| Formula | System | Theory | Remark | Result |
|---|---|---|---|---|
| clean Ge(001)-2×1, strained by +1.5% in its plane | reaction BH3(g) → BH2* + H* (dissociative adsorption) at the two atoms of one dimer (bare Ge and bare Ge), 2.64 nm² cell | r2SCAN+rVV10 | not checked against measurements; other bonds change too | reaction energy (from the separated reactants to the product) -1.54 eV |
| the reaction Zn(C2H5)* + IrCl3* → Zn(C2H5)Cl* + IrCl2* on Ir(111) | - | r2SCAN+rVV10//rev-vdW-DF2 | this method puts whole depositions too far uphill; a bond is so stretched that an adsorbate may be little more than its pieces | reaction energy (each species adsorbed separately) -0.07 eV |
| breakdown of CH<sub>2</sub>NH<sub>2</sub> already adsorbed on ruthenium (10-11) into CH<sub>2</sub>* and NH<sub>2</sub>* | - | r2SCAN+rVV10//rev-vdW-DF2 | not checked against measurements | reaction energy (each species adsorbed separately) -0.78 eV |
| AlFI(a) → AlI(a) + F(a) on the Al-terminated (110) face of Al<sub>3</sub>Ta | - | RPBE//rev-vdW-DF2 | this method puts whole depositions too far uphill; the surface itself rearranges | reaction energy (each species adsorbed separately) 0.60 eV |
| dissociation of adsorbed Al(CH<sub>3</sub>)<sub>2</sub>Cl<sub>2</sub> into Al(CH<sub>3</sub>)<sub>2</sub>Cl* and Cl* on Al-terminated θ-CuAl<sub>2</sub>(001) | - | optB88-vdW//rev-vdW-DF2 | this method puts whole depositions too far uphill | reaction energy (each species adsorbed separately) 0.00 eV |
| the reaction TiI4* + Si* → TiI3* + SiI* on Si-terminated C49-TiSi2(021) (axes a < c < b) | - | RPBE//rev-vdW-DF2 | this method puts whole depositions too far uphill; the surface itself rearranges | reaction energy (each species adsorbed separately) -0.54 eV |
| dissociation of SiCl<sub>2</sub>OC(CH<sub>3</sub>)(CHC(CH<sub>3</sub>)(O))* into acac* and SiCl<sub>2</sub>* on Si-terminated NiSi<sub>2</sub>(111) | acac: acetylacetonate | r2SCAN+rVV10//rev-vdW-DF2 | not checked against measurements | reaction energy (each species adsorbed separately) 1.11 eV |
| otherwise clean AlAs(110) | reaction C2H5* → H* + C2H4(g) (β-hydride elimination; the group's β H atom goes to a surface As atom that is bonded to its site) at two bonded surface atoms (Al-C2H5 and bare As), 1.36 nm² cell | rev-vdW-DF2//r2SCAN+rVV10 | not checked against measurements | reaction energy (to the separated products) 1.65 eV; reaction energy (to the adsorbed products, before desorption) 1.02 eV; desorption energy of the gaseous product 0.63 eV |
| reaction Ni(EtCp)* → Ni(cyclo[C(CHCH3)CHCHCHCH])* + H* on Al/Ni-terminated NiAl(110) | - | rev-vdW-DF2 | this method puts whole depositions too far uphill | reaction energy (each species adsorbed separately) 0.62 eV |
| reaction Mo(HN(CH3)2)(N(CH3)2)2N* → Mo(N(CH3)2)2N* + HN(CH3)2* on Mo/N-terminated β-Mo2N(001) | - | RPBE//rev-vdW-DF2 | this method puts whole depositions too far uphill | reaction energy (each species adsorbed separately) -0.29 eV |
| H-transfer step from adsorbed CH<sub>3</sub>OH to the Ni(111) surface, CH<sub>3</sub>OH* → CH<sub>3</sub>O* + H* | - | optB88-vdW//rev-vdW-DF2 | not checked against measurements | reaction energy (each species adsorbed separately) -0.56 eV |
| bare tungsten(110) | reaction C6H6N* + H2O → aniline + OH* at a full inhibitor layer of aniline (bound by aniline → C6H6N* + ½ H2; 2.0 per nm²), 1.48 nm² periodic slab model | RPBE//r2SCAN+rVV10 | r2SCAN+rVV10 missed its lab check on layers' densities and losses | reaction energy (from the separated reactants to the adsorbed products) -0.37 eV; reaction energy (from the separated reactants to the separated products) -0.18 eV; desorption energy of the gaseous product 0.19 eV |
| H-transfer step from adsorbed CHOH to the Rh(111) surface, CHOH* → COH* + H* | - | optB88-vdW//rev-vdW-DF2 | not checked against measurements | reaction energy (each species adsorbed separately) -0.78 eV |
| H-covered Si(110) surface, apart from the reacting sites | reaction Ge2H6(g) → GeH3* + GeH3* (dissociative adsorption) at two bonded surface atoms (bare Ge and bare Ge), 1.25 nm² simulation cell | r2SCAN+rVV10 | not checked against measurements; other bonds change too; the product isn't quite the equation's | reaction energy (from the separated reactants to the product) -0.53 eV |
| Ta(110) with 3.3 Br/nm² on the terrace | etch step *TaBr3 + *Br → TaBr4(g) (the Ta is an adatom, and takes Br from the terrace), in-plane supercell area: 1.23 nm2 | rev-vdW-DF2//r2SCAN+rVV10 | not checked against measurements | reaction energy (to the adsorbed product in its lowest form found) 0.24 eV |
| amorphous Si<sub>3</sub>N<sub>4</sub>, surface groups: 4.3 NH<sub>2</sub>/nm² + 4.3 NH/nm² | reaction [C5H7O2]* + Mo(C6H6)2 → [C5H7O2]Mo(C6H6)* + C6H6 at a full inhibitor layer of acetylacetone (enol) (bound by Hacac + NH2* → C5H7O2* + NH3; 3.4 per nm²), 1.16 nm² periodic slab model | HSE06-D3(BJ)//r2SCAN+rVV10 | not checked against measurements; a structure isn't fully relaxed; its edge-sharing tetrahedra may be unusually reactive; one patch of a glass that a learned potential made; the slab has a lower form | reaction energy (from the separated reactants to the adsorbed products) 0.86 eV; reaction energy (from the separated reactants to the separated products) 1.37 eV |
| the reaction SiH2F* → SiH2* + F* on Si-terminated MnP-type RhSi(011) (axes b < a < c) | - | r2SCAN+rVV10//rev-vdW-DF2 | not checked against measurements | reaction energy (each species adsorbed separately) -0.22 eV |
| the reaction CH2* → CH* + H* on Ni/Si-terminated NiSi(111) | - | RPBE//rev-vdW-DF2 | not checked against measurements | reaction energy (each species adsorbed separately) 0.05 eV |
| the reaction CH3C(O)CHC(O)O* → CH3C(CH)O* + CO2* on Cu(111) | - | optB88-vdW//rev-vdW-DF2 | not checked against measurements | reaction energy (each species adsorbed separately) 0.20 eV |
| amorphous SiO2 with 4.1 OH per nm² | reaction O-H* + Ge2H6 → O-GeH2(GeH3)* + H2, 1.45 nm² cell | optB88-vdW//r2SCAN+rVV10 | not checked against measurements; one patch of a glass that a learned potential made; the slab has a lower form | reaction energy (from the separated reactants to the adsorbed products) -0.60 eV; reaction energy (from the separated reactants to the separated products) -0.57 eV; desorption energy of the gaseous product 0.03 eV |
| HCO(a) → CO(a) + H(a) on the Al-terminated (100) face of RuAl | - | optB88-vdW//rev-vdW-DF2 | not checked against measurements | reaction energy (each species adsorbed separately) 0.50 eV |
| H-transfer step from adsorbed CH<sub>3</sub>CH<sub>2</sub>C(O)CHCHCCH to the Mo(110) surface, CH<sub>3</sub>CH<sub>2</sub>C(O)CHCHCCH* → CH<sub>3</sub>CHC(O)CHCHCCH* + H* | - | r2SCAN+rVV10//rev-vdW-DF2 | not checked against measurements | reaction energy (each species adsorbed separately) -0.47 eV |
| AlFI<sub>3</sub>* dissociation to AlFI<sub>2</sub>* + I* on the IrAl(110) surface exposing both Al and Ir | - | RPBE//rev-vdW-DF2 | this method puts whole depositions too far uphill; a bond is so stretched that an adsorbate may be little more than its pieces | reaction energy (each species adsorbed separately) -0.55 eV |
| bond cleavage in adsorbed SiI<sub>2</sub>N(C(CH<sub>3</sub>)(NCH(CH<sub>3</sub>)<sub>2</sub>))(CH(CH<sub>3</sub>)<sub>2</sub>) yielding the adsorbates iPr-amd and SiI<sub>2</sub> on silicon-terminated CoSi<sub>2</sub>(111) | iPr-amd: N,N'-diisopropylacetamidinate | optB88-vdW//rev-vdW-DF2 | not checked against measurements | reaction energy (each species adsorbed separately) -0.06 eV |